Calculated properties

Compound	Space group	Method	Calculated widest gap near the Fermi level [eV]	Calculated gap between filled and empty levels [eV]
Al1 As4 In5 P2	P3m1	TASK	1.150	1.150